Calculated properties

Crystal, Case, Theory, Remark, Binding energy E_b of the silicon 2p3/2 level with respect to the vacuum level of the surface without adsorbates (calibrated to one measured line) [eV], Si 2p3/2 CLS relative to the substrate component [eV], "Si 2p3/2 core-level shift excluding final-state screening, relative to the same line of the substrate [eV]", Final-state contribution to the Si 2p3/2 core-level shift relative to the substrate peak [eV]
a-SiO2 with 2.1 OSiMe3/nm² and 2.1 OH/nm², "surface Si atom (bonded to O and 2 C, and to O of the adsorbate; 1.7 Å below the adsorbate-free surface's top heavy atom) beside reacted atomic O (turned into CH3O (with CH3 from the slab, on Si)), surface coverage 0.69 nm⁻²", r²SCAN ΔSCF on r²SCAN+rVV10 geometries, "its lab check passed, but had no case like this; one small patch, and a learned potential made the glass; the surface is metastable, as it has a lower form; other products may be lower", 106.31, -2.08, -1.92, -0.16
pristine (0001) facet of β-phase Si3N4, "surface Si atom (bonded to 3 N, and to C of the adsorbate; 0.2 Å below the adsorbate-free surface's top heavy atom) beside reacted HfCp(NMe2)3 (split into C11H22HfN3 (on N and Si) and H (on N)), surface coverage 0.67 nm⁻²", r²SCAN ΔSCF on r²SCAN+rVV10 geometries, "its lab check passed, but had no case like this; the surface is metastable, as it has a lower form; other products may be lower", 106.07, -0.73, -0.64, -0.09